Sc_Zr (site 2 of 2) in Zr2TiS3Se3 (P3m1, #156) (substitution level 1/8) was studied in LDA, where its calculated gap between filled and empty levels equals 0.000 eV.

Within GGA-PBE, neutral V_S (next to 2 Sn and 1 Ti) in HfTiSn2S8 (C2/m, #12) (24 atoms per supercell) is found to have a calculated gap between filled and empty levels of 0.000 eV.

Li substituting for Zn in Cu2ZnGeTe4 (I-4) (1 in 5) was studied in rev-vdW-DF2, where its calculated gap between filled and empty levels equals 0.000 eV.

Pb_In in In4Sb3As (P-43m, #215) (substitution level 1/16) was studied in HSE, where its calculated gap between filled and empty levels equals 0.000 eV and its largest spin moment on one atom equals 0.036 μB.

Within PBE+D3(BJ), a neutral Ga-on-Se antisite (site 1 of 2) in GaSe (P-6m2) (32-atom cell) (remark: doubtful: the moment doesn't fit the electron count, so bands are partly filled on this k-mesh) is found to have a calculated gap between filled and empty levels of 0.000 eV.

Ge substituting for C (site 1 of 5) in 15R-SiC (R3m) (1 in 20) was studied in GGA-PBE, where its calculated gap between filled and empty levels equals 0.068 eV.

Within GGA-PBE, Pb_Ga in GaAlNP (P3m1, #156) (doped with 11.1% lead) is found to have a calculated gap between filled and empty levels of 0.000 eV.

Si_N (next to 2 In and 4 Sc) in YSc2In2N5 (Immm, #71) (doped with 4% silicon) was studied in PBE0, where its calculated gap between filled and empty levels equals 1.495 eV, its net spin moment of the cell equals 1 μB and its largest spin moment on one atom equals 0.251 μB.

In substituting for Mo (next to 6 Te) in WMoS2Te2 (P3m1) (25% In) was studied in LDA, where its calculated gap between filled and empty levels equals 0.000 eV.

Within GGA-PBEsol, Al4As3Bi (P3m1) is found to have a calculated gap between filled and empty levels of 0.000 eV.

Te_Cl in Li2ZnCl4 (lithium tetrachlorozincate) (I41/amd, #141) (substitution level 1/16) was studied in PBE0, where its calculated gap between filled and empty levels equals 0.000 eV.

In4P2AsSb (Pm, #6) was studied in GGA-PBEsol, where its calculated gap between filled and empty levels equals 0.000 eV.

Ga_Si in Ru4Ge3Si (R3, #146) (substitution level 1/4) was studied in GGA-PBEsol, where its calculated gap between filled and empty levels equals 0.000 eV.

Within rev-vdW-DF2, Sb_Se (site 4 of 4) in Ga2SeS (P3m1, #156) (substitution level 1/12) is found to have a calculated gap between filled and empty levels of 0.000 eV.

Sb substituting for Te in Cd3SSeTe (P3m1) (1 in 4) was studied in GGA-PBEsol (remark: doubtful: the moment doesn't fit the electron count, so bands are partly filled on this k-mesh), where its calculated gap between filled and empty levels equals 0.000 eV.

Within GGA-PBEsol, neutral Cu_i in GaF3 (gallium fluoride) (R-3c, #167) (32 atoms per supercell) is found to have a calculated gap between filled and empty levels of 0.000 eV.

Ni_Au in LaAuO2 (R-3m, #166) (doped with 25% nickel) was studied in HSE, where its calculated gap between filled and empty levels equals 1.392 eV, its net spin moment of the cell equals 1 μB and its largest spin moment on one atom equals 0.978 μB.

Sb_Se (site 2 of 8) in Hf5S2Se8 (P3m1, #156) (doped with 12.5% antimony) was studied in PBEsol0, where its calculated gap between filled and empty levels equals 0.000 eV.

Within PBE0@PBE, P substituting for O (site 3 of 4) in LaTaO4 (Cmc21) (1 in 16) is found to have a calculated gap between filled and empty levels of 2.212 eV, a net spin moment of the cell of 1 μB and a largest spin moment on one atom of 0.255 μB.

Neutral V_Sb (next to 4 Se and 2 Te) in Sb4Se3Te3 (P-1, #2) (30 atoms per supercell) was studied in PBE+D3(BJ), where its calculated gap between filled and empty levels equals 0.000 eV.

N substituting for O (site 3 of 5) in TaNbO5 (Pm) (20% N) was studied in B3LYP (remark: doubtful: the moment doesn't fit the electron count, so bands are partly filled on this k-mesh), where its calculated gap between filled and empty levels equals 0.000 eV, its net spin moment of the cell equals 0.875 μB and its largest spin moment on one atom equals 0.520 μB.

Within PBE0, S_Br in Na4PBr (R-3m, #166) (substitution level 1/4) is found to have a calculated gap between filled and empty levels of 0.000 eV.

Within SCAN, Hf_Y (next to 1 Co) in Y2CoAgBi2 (R3m, #160) (substitution level 1/8) is found to have a calculated gap between filled and empty levels of 0.000 eV.

LuNiBi (I-4m2, #119) (biaxially strained by -1% in the (001) plane) was studied in GGA-PBE, where its calculated gap between filled and empty levels equals 0.124 eV.